Calculated properties

Task: estimate the LDA on r2SCAN+rVV10 geometries result for a polar o-phase (Pca21) HfO₂ (101) film with 8 layers of metal ions and vacuum on both sides (polar axis c, with 2 × (F⁻ added on the positive face and O replaced by F on the negative face) per 36 Å² cell) (remark: not checked against measurements).
Answer: energy of the parent bulk crystal relative to the bulk monoclinic (P21/c) phase 48.6 meV per cation

Q: What does harmonic transition-state theory on optB88-vdW//rev-vdW-DF2 give for the reaction NbI4* → NbI3* + I* on Si-terminated NbSi2(10-12) (remark: the same calculation in rev-vdW-DF2 missed its lab check on barriers; the surface itself rearranges)?
A: The log10 of the forward rate coefficient in s⁻¹ at 200 °C is 10.5, the log10 of the forward rate coefficient in s⁻¹ at 300 °C is 10.9, the log10 of the forward rate coefficient in s⁻¹ at 400 °C is 11.1 and the log10 of the backward rate constant in site⁻¹ s⁻¹ at 300 °C and unit coverages is 6.8.

Task: estimate the PBEsol ΔSCF on r2SCAN+rVV10 geometries result for a surface Ru atom (bonded to 9 Ru, and to C of the adsorbate; 1.2 Å below the adsorbate-free surface's top heavy atom) beside intact adsorbed HCHO on Ru(0001) surface with a 1/4 ML p(2×2) oxygen adlayer in hcp hollow sites (coverage 0.99 per nm²).
Answer: Ru 3d5/2 core-level binding energy (CLBE, Fermi-level reference, aligned to one measured peak) 279.53 eV and Ru 3d5/2 binding energy shift relative to the substrate peak -0.47 eV

Task: estimate the r2SCAN result for a Ga atom (neighbours O at 1.81, 1.85, 1.89 and 1.90 Å; nearest metal Ga at 2.91 Å; 4.27 Å from the defect) at an O vacancy (charge +1; the missing O was bonded to 3 Ga; nearest metals Ga at 1.8 Å, Ga at 1.9 Å, Ga at 2.6 Å, Ga at 3.1 Å and Ga at 3.5 Å) in glassy Ga₂O₃ (remark: not checked against measurements; a learned potential made the glass; this method's Ga and In couplings were 30 to 70% too small in two measured radicals; the isotropic part lacks core polarization; this form is never the stable one in HSE06).
Answer: isotropic hyperfine coupling a_iso of gallium-69 116 MHz, ⁶⁹Ga principal hyperfine coupling (smallest in magnitude) 111 MHz, gallium-69 principal hyperfine parameter A of intermediate magnitude 112 MHz and principal ⁶⁹Ga HFCC (largest in magnitude) 126 MHz

Task: estimate the non-spin-polarized r2SCAN+rVV10//rev-vdW-DF2 result for the reaction CHC* → CH* + C* on HfN(100) (remark: the same calculation in rev-vdW-DF2 missed its lab check; these minima needn't be the lowest).
Answer: forward activation energy from the local minimum immediately preceding the transition state 2.271 eV and reverse activation energy relative to the adjacent product-side local minimum 1.242 eV

Task: estimate the r2SCAN+rVV10 result for polar o-HfO₂ with 3.12% of the cations replaced by Sr and 1.56% of the O sites left vacant as compensation ((111) film at +3% biaxial strain, one quasi-random Hf31SrO63 cell, uniform polarization reversal with oxygen crossing the cation planes, through Pbcm).
Answer: saddle-point volume per cation site 33.99 Å³ and computed band gap (at the transition state) 3.98 eV

Q: What does r2SCAN + T-matrix and Boltzmann transport give for a substitutional Ni impurity at the Ga site (Ni_Ga) in GaN (neutral, 3 unpaired electrons, 1e20 defects/cm³, averaged over directions) (remark: this method missed its lab check; leaves out scattering by the defect's spin or reorientation)?
A: The phonon thermal conductivity at 300 K with mean free paths limited to 20 nm by boundary scattering is 20.4 W/m·K, the phonon thermal conductivity at 300 K with mean free paths limited to 100 nm by boundary scattering is 56.9 W/m·K and the phonon thermal conductivity at 300 K with mean free paths limited to 1000 nm by boundary scattering is 132 W/m·K.

Task: estimate the PBEsol ΔSCF on r2SCAN+rVV10 geometries result for an O atom (in C2H3O2; bonded to C, and to Y of the surface) of reacted acetic acid (split into C2H3O2 (on Y) and H (on O)) on (111)-oriented bixbyite Y₂O₃ with a bare surface (coverage 0.52 per nm²) (remark: its lab check passed, but had no case like this; other products may be lower).
Answer: O 1s binding energy (referenced to the vacuum level of the adsorbate-free surface, calibrated to one measured line) 536.88 eV and O 1s binding energy shift relative to the substrate peak 2.83 eV